amorphous InGaZnO4 with 6.9 OH per nm², N atom (in C4H13HfN2O; bonded to 2 C and Hf, and to Ga of the surface) of the adsorbed product of the step O-Hf(NMe2)3* + H2O → O-Hf(NMe2)2(OH)* + HNMe2 (earlier: Hf(NMe2)4 binds at O-H and loses NMe2 as HNMe2), coverage 0.86 per nm² by r2SCAN on r2SCAN+rVV10 geometries (remark: one small patch, and a learned potential made the glass; the surface is metastable, as it has a lower form; the product may have lower forms) → Bader charge on N in the ground state -1.28 e, final-state Bader charge of N, including the core-hole charge -1.21 e, increase in the adsorbate's Bader electron population with the core hole (an overestimate of the charge transfer) 0.26
amorphous Ga-Zn oxide (Ga:Zn = 2:1), O atom (bonded to 3 Ga at 1.86 to 1.89 Å), defect-free, quenched sample 5 by LAK on r2SCAN geometries (remark: such values missed their lab check; a learned potential made the glass) → C_Q(¹⁷O) 5.14 MHz
cubic Y2O3 in Ia-3, Hf on Y's site next to Hf on Y's site, charge -1, spin 1/2, on the Y site with 6 O at a mean 2.28 Å and the Y site with 6 O at a mean 2.28 Å, about C1 symmetry, nucleus: O with 4 Y at 2.23 to 2.27 Å, 4.42 Å from the atom with the most spin by PBEsol on HSE06 geometries → isotropic part of the ¹⁷O hyperfine tensor -11.0 MHz, ¹⁷O anisotropic hfi parameter (A∥ − a)/2 -2.69 MHz, oxygen-17 quadrupole coupling constant (QCC) -0.89 MHz, local spin population from Voronoi analysis 0.056 electrons
gaseous SiH2(OEt), name: ethoxodihydridosilicon by binary-encounter-Bethe (BEB) theory on Hartree-Fock orbitals with an ωB97M-V threshold (remark: this method missed its lab check) → total electron ionization (EI) cross-section maximum 10.5 Å²